First-principles data

We ran HSE06+SOC on hole-type charge carriers in Li₂MgBr₄ [Cmmm] and found that its Seebeck coefficient at 600 K (doping 1e+18 per cm³) is 741 μV/K, its Seebeck coefficient at 600 K (doping 1e+19 per cm³) is 542 μV/K, its Seebeck coefficient at 600 K (doping 1e+20 per cm³) is 346 μV/K and its Seebeck coefficient at 600 K (doping 1e+21 per cm³) is 161 μV/K. When hole-type charge carriers in CsGa₃ [I4̄m2] is calculated with r²SCAN+SOC (remark: The undoped crystal's own electrons and holes change the coefficient by 10 μV/K or more up to 10¹⁹ per cm³ at 600 K and up to 10²⁰ at 900 K, and the second set's often at heavier doping and lower temperature too. Those values hang on the gap, and on giving electrons and holes the same relaxation time. r2SCAN usually makes a gap too narrow. HSE06 gives these bands a gap of 0.43 eV), the Seebeck coefficient at 600 K (doping 1e+18 per cm³) is 94 μV/K, the Seebeck coefficient at 600 K (doping 1e+19 per cm³) is 318 μV/K, the Seebeck coefficient at 600 K (doping 1e+20 per cm³) is 250 μV/K and the Seebeck coefficient at 600 K (doping 1e+21 per cm³) is 81 μV/K. When hole-type charge carriers in SrGaPO [P6₃mc] is calculated with r²SCAN+SOC, the Seebeck coefficient at 600 K (doping 1e+18 per cm³) is 621 μV/K, the Seebeck coefficient at 600 K (doping 1e+19 per cm³) is 424 μV/K, the Seebeck coefficient at 600 K (doping 1e+20 per cm³) is 237 μV/K and the Seebeck coefficient at 600 K (doping 1e+21 per cm³) is 79 μV/K. When electrons in C10H16Ag2I4N4 [P-1] is calculated with r²SCAN+SOC, the Seebeck coefficient at 600 K (doping 1e+18 per cm³) is -678 μV/K, the Seebeck coefficient at 600 K (doping 1e+19 per cm³) is -479 μV/K, the Seebeck coefficient at 600 K (doping 1e+20 per cm³) is -283 μV/K and the Seebeck coefficient at 600 K (doping 1e+21 per cm³) is -92 μV/K. We ran r²SCAN+SOC on electron carriers in BaAgAlF₆ [P312] and found that its Seebeck coefficient at 600 K (doping 1e+18 per cm³) is -523 μV/K, its Seebeck coefficient at 600 K (doping 1e+19 per cm³) is -326 μV/K and its Seebeck coefficient at 600 K (doping 1e+20 per cm³) is -146 μV/K. We ran HSE06+SOC on electron carriers in La₅AgS₈ [I4̄] and found that its Seebeck coefficient at 600 K (doping 1e+18 per cm³) is -554 μV/K, its Seebeck coefficient at 600 K (doping 1e+19 per cm³) is -357 μV/K, its Seebeck coefficient at 600 K (doping 1e+20 per cm³) is -174 μV/K and its Seebeck coefficient at 600 K (doping 1e+21 per cm³) is -75 μV/K. When electron carriers in Ba₃Si₂B₆O₁₆ [P1̄] is calculated with r²SCAN+SOC, the Seebeck coefficient at 600 K (doping 1e+18 per cm³) is -525 μV/K, the Seebeck coefficient at 600 K (doping 1e+19 per cm³) is -328 μV/K, the Seebeck coefficient at 600 K (doping 1e+20 per cm³) is -150 μV/K and the Seebeck coefficient at 600 K (doping 1e+21 per cm³) is -52 μV/K. We ran r²SCAN+SOC on electron carriers in strontium hexafluorogermanate (SrGeF₆) [R3̄] and found that its Seebeck coefficient at 600 K (doping 1e+18 per cm³) is -525 μV/K, its Seebeck coefficient at 600 K (doping 1e+19 per cm³) is -329 μV/K and its Seebeck coefficient at 600 K (doping 1e+20 per cm³) is -148 μV/K. We ran r²SCAN+SOC on electrons in ScRuP [P-62m] (remark: The undoped crystal's own electrons and holes change the coefficient by 10 μV/K or more up to 10²¹ per cm³ at 300 K, up to 10²¹ at 600 K and up to 10²¹ at 900 K, and the second set's often at heavier doping and lower temperature too. Those values, of which some even have their sign reversed, hang on the overlap, and on giving electrons and holes the same relaxation time. r2SCAN can close a real gap. HSE06 gives these bands no gap) and found that its Seebeck coefficient at 600 K (doping 1e+18 per cm³) is -1 μV/K, its Seebeck coefficient at 600 K (doping 1e+19 per cm³) is -1 μV/K, its Seebeck coefficient at 600 K (doping 1e+20 per cm³) is -1 μV/K and its Seebeck coefficient at 600 K (doping 1e+21 per cm³) is 1 μV/K. We ran r²SCAN+SOC on electron carriers in potassium perrhenate (KReO₄) [I4₁/a] and found that its Seebeck coefficient at 600 K (doping 1e+18 per cm³) is -748 μV/K, its Seebeck coefficient at 600 K (doping 1e+19 per cm³) is -550 μV/K, its Seebeck coefficient at 600 K (doping 1e+20 per cm³) is -353 μV/K and its Seebeck coefficient at 600 K (doping 1e+21 per cm³) is -170 μV/K. When electrons in BaLa2In2S7 [Pbam] is calculated with HSE06+SOC, the Seebeck coefficient at 600 K (doping 1e+18 per cm³) is -427 μV/K, the Seebeck coefficient at 600 K (doping 1e+19 per cm³) is -237 μV/K and the Seebeck coefficient at 600 K (doping 1e+20 per cm³) is -106 μV/K. When hole-type charge carriers in RbTmS₂ [R3̄m] is calculated with r²SCAN+SOC, the Seebeck coefficient at 600 K (doping 1e+18 per cm³) is 632 μV/K, the Seebeck coefficient at 600 K (doping 1e+19 per cm³) is 435 μV/K, the Seebeck coefficient at 600 K (doping 1e+20 per cm³) is 248 μV/K and the Seebeck coefficient at 600 K (doping 1e+21 per cm³) is 98 μV/K. When hole-type charge carriers in Cu₂CdSiTe₂Se₂ [Fmm2] is calculated with r²SCAN+SOC (remark: The undoped crystal's own electrons and holes change the coefficient by 10 μV/K or more up to 10¹⁸ per cm³ at 600 K and up to 10¹⁹ at 900 K, and the second set's often at heavier doping and lower temperature too. Those values, of which some even have their sign reversed, hang on the gap, and on giving electrons and holes the same relaxation time. r2SCAN usually makes a gap too narrow. HSE06 gives these bands a gap of 1.08 eV), the Seebeck coefficient at 600 K (doping 1e+18 per cm³) is 521 μV/K, the Seebeck coefficient at 600 K (doping 1e+19 per cm³) is 398 μV/K, the Seebeck coefficient at 600 K (doping 1e+20 per cm³) is 231 μV/K and the Seebeck coefficient at 600 K (doping 1e+21 per cm³) is 119 μV/K. When hole-type charge carriers in Bi₂OSe₂ [Cmc2₁] is calculated with HSE06+SOC, the Seebeck coefficient at 600 K (doping 1e+18 per cm³) is 578 μV/K, the Seebeck coefficient at 600 K (doping 1e+19 per cm³) is 382 μV/K, the Seebeck coefficient at 600 K (doping 1e+20 per cm³) is 201 μV/K and the Seebeck coefficient at 600 K (doping 1e+21 per cm³) is 89 μV/K. When electron carriers in CsSb₂F₇ [C2/c] is calculated with r²SCAN+SOC, the Seebeck coefficient at 600 K (doping 1e+18 per cm³) is -649 μV/K, the Seebeck coefficient at 600 K (doping 1e+19 per cm³) is -451 μV/K, the Seebeck coefficient at 600 K (doping 1e+20 per cm³) is -255 μV/K and the Seebeck coefficient at 600 K (doping 1e+21 per cm³) is -75 μV/K. When holes in CaZr4(PO4)6 [R-3] is calculated with r²SCAN+SOC (remark: The holes are so heavy that they may hop rather than move in bands, which the calculation assumes), the Seebeck coefficient at 600 K (doping 1e+18 per cm³) is 753 μV/K, the Seebeck coefficient at 600 K (doping 1e+19 per cm³) is 555 μV/K, the Seebeck coefficient at 600 K (doping 1e+20 per cm³) is 357 μV/K and the Seebeck coefficient at 600 K (doping 1e+21 per cm³) is 165 μV/K. When electrons in Tl2Au2P2Se6 [C2/m] is calculated with HSE06+SOC, the Seebeck coefficient at 600 K (doping 1e+18 per cm³) is -545 μV/K, the Seebeck coefficient at 600 K (doping 1e+19 per cm³) is -350 μV/K, the Seebeck coefficient at 600 K (doping 1e+20 per cm³) is -173 μV/K and the Seebeck coefficient at 600 K (doping 1e+21 per cm³) is -48 μV/K. When holes in BaSr2Sb2 [P-3m1] is calculated with HSE06+SOC, the Seebeck coefficient at 600 K (doping 1e+18 per cm³) is 612 μV/K, the Seebeck coefficient at 600 K (doping 1e+19 per cm³) is 415 μV/K, the Seebeck coefficient at 600 K (doping 1e+20 per cm³) is 232 μV/K and the Seebeck coefficient at 600 K (doping 1e+21 per cm³) is 105 μV/K. When electron carriers in AuBS₂ [C2/c] is calculated with HSE06+SOC, the Seebeck coefficient at 600 K (doping 1e+18 per cm³) is -728 μV/K, the Seebeck coefficient at 600 K (doping 1e+19 per cm³) is -530 μV/K, the Seebeck coefficient at 600 K (doping 1e+20 per cm³) is -332 μV/K and the Seebeck coefficient at 600 K (doping 1e+21 per cm³) is -139 μV/K. We ran r²SCAN+SOC on holes in SrMg5Bi4 [P-3m1] (remark: The undoped crystal's own electrons and holes change the coefficient by 10 μV/K or more up to 10¹⁹ per cm³ at 300 K, up to 10²⁰ at 600 K and up to 10²⁰ at 900 K, and the second set's often at heavier doping and lower temperature too. Those values, of which some even have their sign reversed, hang on the gap, and on giving electrons and holes the same relaxation time. r2SCAN usually makes a gap too narrow. HSE06 gives these bands no gap) and found that its Seebeck coefficient at 600 K (doping 1e+18 per cm³) is -83 μV/K, its Seebeck coefficient at 600 K (doping 1e+19 per cm³) is -33 μV/K and its Seebeck coefficient at 600 K (doping 1e+20 per cm³) is 118 μV/K. When hole-type charge carriers in Sr₅Ta₄O₁₅ [P3̄c1] is calculated with HSE06+SOC (remark: The holes are so heavy that they may hop rather than move in bands, which the calculation assumes), the Seebeck coefficient at 600 K (doping 1e+18 per cm³) is 851 μV/K, the Seebeck coefficient at 600 K (doping 1e+19 per cm³) is 653 μV/K, the Seebeck coefficient at 600 K (doping 1e+20 per cm³) is 454 μV/K and the Seebeck coefficient at 600 K (doping 1e+21 per cm³) is 255 μV/K. When electron carriers in CaCuSb [P6₃/mmc] is calculated with r²SCAN+SOC (remark: The undoped crystal's own electrons and holes change the coefficient by 10 μV/K or more up to 10²⁰ per cm³ at 300 K, up to 10²¹ at 600 K and up to 10²¹ at 900 K, and the second set's often at heavier doping and lower temperature too. Those values hang on the overlap, and on giving electrons and holes the same relaxation time. r2SCAN can close a real gap. HSE06 gives these bands a gap of 0.11 eV), the Seebeck coefficient at 600 K (doping 1e+18 per cm³) is -26 μV/K, the Seebeck coefficient at 600 K (doping 1e+19 per cm³) is -36 μV/K, the Seebeck coefficient at 600 K (doping 1e+20 per cm³) is -115 μV/K and the Seebeck coefficient at 600 K (doping 1e+21 per cm³) is -142 μV/K. We ran HSE06+SOC on hole-type charge carriers in Zn₃In₂Te₆ [R3] and found that its Seebeck coefficient at 600 K (doping 1e+18 per cm³) is 563 μV/K, its Seebeck coefficient at 600 K (doping 1e+19 per cm³) is 367 μV/K, its Seebeck coefficient at 600 K (doping 1e+20 per cm³) is 181 μV/K and its Seebeck coefficient at 600 K (doping 1e+21 per cm³) is 54 μV/K. When hole-type charge carriers in thallium(I) arsenate (Tl₃AsO₄) [P6₃] is calculated with HSE06+SOC, the Seebeck coefficient at 600 K (doping 1e+18 per cm³) is 709 μV/K, the Seebeck coefficient at 600 K (doping 1e+19 per cm³) is 511 μV/K, the Seebeck coefficient at 600 K (doping 1e+20 per cm³) is 313 μV/K and the Seebeck coefficient at 600 K (doping 1e+21 per cm³) is 119 μV/K. When electrons in Sr2VN3 [Cmce] is calculated with HSE06+SOC, the Seebeck coefficient at 600 K (doping 1e+18 per cm³) is -593 μV/K, the Seebeck coefficient at 600 K (doping 1e+19 per cm³) is -396 μV/K, the Seebeck coefficient at 600 K (doping 1e+20 per cm³) is -208 μV/K and the Seebeck coefficient at 600 K (doping 1e+21 per cm³) is -67 μV/K. When electrons in Ru2ZrSi [Fm-3m] is calculated with HSE06+SOC, the Seebeck coefficient at 600 K (doping 1e+18 per cm³) is -761 μV/K, the Seebeck coefficient at 600 K (doping 1e+19 per cm³) is -565 μV/K, the Seebeck coefficient at 600 K (doping 1e+20 per cm³) is -368 μV/K and the Seebeck coefficient at 600 K (doping 1e+21 per cm³) is -175 μV/K. When electron carriers in K₃BAs₂ [C2/c] is calculated with r²SCAN+SOC, the Seebeck coefficient at 600 K (doping 1e+18 per cm³) is -652 μV/K, the Seebeck coefficient at 600 K (doping 1e+19 per cm³) is -455 μV/K, the Seebeck coefficient at 600 K (doping 1e+20 per cm³) is -262 μV/K and the Seebeck coefficient at 600 K (doping 1e+21 per cm³) is -91 μV/K. We ran r²SCAN+SOC on electron carriers in MgAl₂Se₄ [R3̄m] and found that its Seebeck coefficient at 600 K (doping 1e+18 per cm³) is -427 μV/K, its Seebeck coefficient at 600 K (doping 1e+19 per cm³) is -248 μV/K, its Seebeck coefficient at 600 K (doping 1e+20 per cm³) is -173 μV/K and its Seebeck coefficient at 600 K (doping 1e+21 per cm³) is -100 μV/K. We ran HSE06+SOC on electron carriers in KMo₃Se₃ [P6₃/m] and found that its Seebeck coefficient at 600 K (doping 1e+18 per cm³) is -3 μV/K, its Seebeck coefficient at 600 K (doping 1e+19 per cm³) is -4 μV/K, its Seebeck coefficient at 600 K (doping 1e+20 per cm³) is -7 μV/K and its Seebeck coefficient at 600 K (doping 1e+21 per cm³) is -35 μV/K. When hole-type charge carriers in Ag₂AuAlF₆ [C2/m] is calculated with HSE06+SOC, the Seebeck coefficient at 600 K (doping 1e+18 per cm³) is 825 μV/K, the Seebeck coefficient at 600 K (doping 1e+19 per cm³) is 626 μV/K, the Seebeck coefficient at 600 K (doping 1e+20 per cm³) is 428 μV/K and the Seebeck coefficient at 600 K (doping 1e+21 per cm³) is 228 μV/K. When electron carriers in cadmium hydrazinium sulfate (Cd(N₂H₅)₂(SO₄)₂) [P1̄] is calculated with HSE06+SOC, the Seebeck coefficient at 600 K (doping 1e+18 per cm³) is -562 μV/K, the Seebeck coefficient at 600 K (doping 1e+19 per cm³) is -365 μV/K, the Seebeck coefficient at 600 K (doping 1e+20 per cm³) is -178 μV/K and the Seebeck coefficient at 600 K (doping 1e+21 per cm³) is -50 μV/K. We ran r²SCAN+SOC on hole-type charge carriers in lithium orthothiostannate (Li₄SnS₄) [Pnma] and found that its Seebeck coefficient at 600 K (doping 1e+18 per cm³) is 682 μV/K, its Seebeck coefficient at 600 K (doping 1e+19 per cm³) is 485 μV/K, its Seebeck coefficient at 600 K (doping 1e+20 per cm³) is 294 μV/K and its Seebeck coefficient at 600 K (doping 1e+21 per cm³) is 134 μV/K.